Computed values

Within r²SCAN+rVV10, the reaction Si-O + H2 → Si-H + H-O of one molecule with one Si-O bond in SiOₓ (amorphous, x = 1.75, cell formula Si40O70) (at one 1.63 Å bond picked as typical, with the attacked Si bonded to 3 O and 1 Si, and the leaving O to 2 Si at an angle of 144° to the bond, before the molecule comes) (remark: the glass is a bond-switching model) is found to have a net atomic charge on the attacked Si (Bader) of 2.57 e and an AIM charge on the departing oxygen atom of -1.64 e.
Within r²SCAN+rVV10, the reaction Si-C + H2S → Si-SH + H-C of one molecule with one Si-C bond in hybrid organosilica glass (SiCOH) with CH2 substituted for one in four bridging oxygens (simulation cell Si32C16O48H32) (at one 1.87 Å bond picked for a low transition state, with the attacked Si bonded to 2 O and 2 C, and the leaving C to 2 H and 2 Si at angles of 109°, 110° and 111° to the bond, in the product) (remark: the glass is a bond-switching model) is found to have a net atomic charge on the attacked Si (Bader) of 3.00 e, an AIM charge on the departing carbon atom of -0.71 e, a Bader charge of the molecule-derived S of -0.69 e and a partial charge (Bader) on the transferred H of 0.02 e.
The reaction Si-O + H2 → Si-H + H-O of one molecule with one Si-O bond in La2Si2O7 in the amorphous state (at one 1.64 Å bond picked for a low product, with the attacked Si bonded to 4 O, and the leaving O to 1 Si and 2 La at angles of 96° and 108° to the bond, with the molecule beside it, before it reacts) was studied in r²SCAN+rVV10 (remark: a learned potential made the glass; other bonds change too), where its net atomic charge on the attacked Si (Bader) equals 3.20 e, its AIM charge on the departing oxygen atom equals -1.52 e, its Bader charge of the molecule's attacking hydrogen equals -0.07 e and its partial charge (Bader) on the transferred H equals 0.04 e.
Within r²SCAN+rVV10, the reaction Si-N + CH3OH → Si-OCH3 + H-N of one molecule with one Si-N bond in Si2N2O in the amorphous state (at one 1.72 Å bond picked as typical, with the attacked Si bonded to 4 N, and the leaving N to 3 Si at angles of 118° and 128° to the bond, before the molecule comes) (remark: a learned potential made the glass) is found to have a net atomic charge on the attacked Si (Bader) of 3.10 e and an AIM charge on the departing nitrogen atom of -2.32 e.
Within r²SCAN+rVV10, the reaction Si-N + HCl → Si-Cl + H-N of one molecule with one Si-N bond in Hf2Si2O5N2 in the amorphous state (at one 1.78 Å bond picked for a low product and as typical, with the attacked Si bonded to 3 O and 1 N, and the leaving N to 3 Si at angles of 116° and 120° to the bond, in the product) (remark: a learned potential made the glass; the molecule falls apart with no barrier) is found to have a net atomic charge on the attacked Si (Bader) of 3.19 e, an AIM charge on the departing nitrogen atom of -2.02 e, a Bader charge of the molecule-derived Cl of -0.78 e and a partial charge (Bader) on the transferred H of 0.49 e.
The reaction Si-CH3 + CH3OH → Si-OCH3 + CH4 of one molecule with one Si-CH3 bond in Si30C10O55H30 model of organosilicate glass (SiCOH) with a methyl-to-silicon ratio of 1:3 (at one 1.83 Å bond picked as typical, with the attacked Si bonded to O at 1.61, O at 1.63, O at 1.65 and C at 1.83 Å, and the leaving C to 3 H and 1 Si at angles of 110°, 111° and 112° to the bond, in the product) was studied in r²SCAN+rVV10 (remark: the glass is a bond-switching model), where its net atomic charge on the attacked Si (Bader) equals 3.25 e and its Bader charge of the molecule-derived O equals -1.40 e.
The reaction Si-H + HBr → Si-Br + H2 of one molecule with one Si-H bond in amorphous hydrogenated silicon with 10 at.% hydrogen content (simulated as H12Si108) (at one 1.5 Å bond picked as typical, with the attacked Si bonded to H at 1.50, Si at 2.33, Si at 2.35 and Si at 2.48 Å, and the leaving H to 1 Si, with the molecule beside it, before it reacts) was studied in r²SCAN+rVV10 (remark: a learned potential made the glass), where its net atomic charge on the attacked Si (Bader) equals 0.33 e, its AIM charge on the departing hydrogen atom equals -0.56 e, its Bader charge of the molecule-derived Br equals -0.34 e and its partial charge (Bader) on the transferred H equals 0.22 e.
The reaction Si-CH3 + H2S → Si-SH + CH4 of one molecule with one Si-CH3 bond in OSG (SiCOH) with one methyl group per Si atom (modeled as Si22C22O33H66) (at one 1.85 Å bond picked for a low product, with the attacked Si bonded to 2 O and 2 C, and the leaving C to 3 H and 1 Si at angles of 111°, 111° and 112° to the bond, with the molecule beside it, before it reacts) was studied in r²SCAN+rVV10 (remark: the glass is a bond-switching model), where its net atomic charge on the attacked Si (Bader) equals 3.04 e, its AIM charge on the departing carbon atom equals -0.75 e, its Bader charge of the molecule-derived S equals 0.00 e and its partial charge (Bader) on the transferred H equals 0.00 e.